r²SCAN+rVV10 run on strained Si0.75Ge0.25(001)-(2×1):H, lattice-matched in plane to Si (−1.0%), with the reaction site excluded from the H coverage, reaction Ge2H6(g) → GeH3* + GeH3* (dissociative adsorption) at the two atoms of one dimer (bare Si and bare Si), slab model with a 2.36 nm² lateral cell (remark: not checked against measurements; one random arrangement of the alloy) finished: adsorption energy before reaction (negative if bound) = -0.53 eV, reaction energy (from the separated reactants to the product) = -2.65 eV
RPBE//r²SCAN+rVV10 run on m-HfO2(-111) fluorinated to 18.3 F per nm², ligand transfer F* + GaCl3 → Cl* + GaFCl2, which hands Cl to a top Hf atom (originally bonded to 5 F and 3 O), periodic surface cell, 1.31 nm² in area (remark: r2SCAN+rVV10 missed its lab check on barriers; a higher saddle may lie on the way; other bonds change too; the starting site has a lower form; the surface is metastable, as it has a lower form) finished: activation barrier (from the adsorbed state) = 0.84 eV, transition-state energy (relative to the separated reactants) = 1.24 eV, reverse barrier (from the adsorbed products) = 0.23 eV, overall barrier (largest rise from any state to a later one, desorption included) = 1.24 eV
r²SCAN+rVV10 run on Na on B's site in free-standing monolayer h-BN (remark: not checked against measurements) finished: formation energy when neutral (from bcc Na and α-B) = 7.02 eV
r²SCAN + Boltzmann transport with electron-phonon scattering run on MgAgSb (magnesium silver antimonide) in No. 216 (remark: this method missed its lab check; without dispersion, so weakly bound layers or chains may lie too far apart) finished: phonon-limited resistivity at 295 K = 33.3 μΩ cm, electron mean free path at 295 K, as ρλ over the phonon-limited resistivity = 16.0 nm
harmonic transition-state theory on rev-vdW-DF2 run on the reaction SiH2OC(CH3)(CHC(CH3)(O))* → acac* + SiH2* on Rh(111), acac: acetylacetonate (remark: this method missed its lab check on barriers; a bond is so stretched that an adsorbate may be little more than its pieces; only an estimate, as no saddle converged; a reactant or product has no intact minimum) finished: log10 of the backward rate constant in s⁻¹ (300 °C, per site at unit coverages) = 5.8
ωB97M-V//ωB97X-D3(BJ) run on gas-phase dissociative ionization e⁻ + MoCpMe → MoCp⁺ + CH3 + 2 e⁻ (remark: not checked against measurements) finished: thermochemical threshold energy at 0 K = 8.78 eV
harmonic transition-state theory on r²SCAN+rVV10//rev-vdW-DF2 run on the reaction (CH3)3CNH2* → (CH3)3CNH* + H* on Mo/N-terminated β-Mo2N(001) (remark: the same calculation in rev-vdW-DF2 missed its lab check on barriers) finished: log10 of the forward rate constant in s⁻¹ (200 °C) = 3.3, log10 of the forward rate constant in s⁻¹ (300 °C) = 5.0, log10 of the forward rate constant in s⁻¹ (400 °C) = 6.2, log10 of the backward rate constant in s⁻¹ (300 °C, per site at unit coverages) = 1.7, log10 of the reaction probability per collision from the gas (300 °C) = 0.0
DFT-LDA run on wurtzite-type GaN with lanthanum substituted on 8.33% of the cation sites, fully relaxed, single Ga44La4N48 SQS (remark: not checked against measurements) finished: electromechanical coupling kt² = 2.5 %
PBE0-D3(BJ)//ωB97X-D3(BJ) run on the gas-phase ion-pair formation e⁻ + Ga(tBu)3 → Ga(tBu)2⁻ + tBu⁺ + e⁻ (remark: not checked against measurements) finished: thermochemical threshold energy at 0 K = 8.02 eV
r²SCAN+rVV10 run on MoS2 monolayer on a polar single-layer CuBiP2S6 substrate, 2x2 on 1x1, misfit strain in the polar layer, its P away from MoS2, Cu-free side at the interface (remark: not checked against measurements) finished: valence band offset (MoS2's edge minus the polar layer's) = 0.406 eV, valence band edge of MoS2 relative to the vacuum below the polar layer = -5.729 eV, conduction band edge of MoS2 relative to the vacuum below the polar layer = -4.048 eV
r²SCAN + harmonic transition-state theory run on regular In-O bond near the a-Al2O3/a-In3GaZn2O8 interface, 3.3 Å into the amorphous In3GaZn2O8 from interface 2, total charge 0, reaction: In-O + H2O → In-OH + H-O (remark: one path at one site in one model; an end point may not be fully relaxed; only H's modes are counted; no tunnelling; not checked against measurements) finished: kinetic isotope effect on the forward rate, hydrogen over deuterium (at 125 °C) = 4.2, kinetic isotope effect on the forward rate, hydrogen over deuterium (at 400 °C) = 2.5, kinetic isotope effect on the reverse rate, hydrogen over deuterium (at 125 °C) = 3.8, kinetic isotope effect on the reverse rate, hydrogen over deuterium (at 400 °C) = 2.4
CCSD(T)//ωB97X-D3(BJ) run on gas-phase dissociation n-Si4H10 → SiH3SiH2SiH2SiH2 + H, parent molecule: tetrasilane (remark: not checked against measurements) finished: bond dissociation energy at 0 K = 3.76 eV
HSE06-D3(BJ)//r²SCAN+rVV10 run on amorphous Si3N4 with surface concentrations [F] = 4.3 nm⁻² and [NH] = 4.3 nm⁻², etch step (*N)2SiF2 + HF(g) + H2O(g) → (*N)SiF3 + *NH + H2O(g) (HF breaking the Si-N back bond, with H2O as the proton's relay; once the site has reacted with 1 HF), at the silicon atom that originally has 1.58 and 1.58 Å Si-F bonds and 1.72 and 1.74 Å Si-N bonds, losing the 1.72 Å bond, 1.16 nm² per cell (remark: one patch of a glass that a learned potential made; one site of one small amorphous model; the saddle covers only part of the step; the surface is metastable, as it has a lower form) finished: calculated gap of the thin slab with its surface states (at the transition state) = 5.03 eV
HSE run on ferroelectric lithium metaniobate in No. 161, nickel interstitial defect (Ni_i), Δμi = 0 for all elements, relative to the elemental phases (remark: a lower state may be missing; a hybrid suits this metal reservoir poorly; not checked against measurements) finished: formation energy with Fermi level at valence band top (charge 0) = 2.82 eV
a collision-limit estimate on ωB97M-V//PBE0-D3(BJ) run on gas-phase reaction BeMe2 → BeMe + Me (remark: not checked against measurements) finished: log10 of an upper bound on the high-pressure rate constant in s⁻¹ (200 °C) = -27.2, log10 of an upper bound on the high-pressure rate constant in s⁻¹ (300 °C) = -19.4, log10 of an upper bound on the high-pressure rate constant in s⁻¹ (400 °C) = -13.9
r²SCAN run on 4H-SiC in P63mc, S on C's site next to interstitial H, 4H polytype, charge +1, Cs symmetry, local vibrational mode: the highest of 3, mainly a stretch of Si-H finished: harmonic wavenumber = 2171 cm-1, harmonic wavenumber (D in place of the defect's H) = 1553 cm-1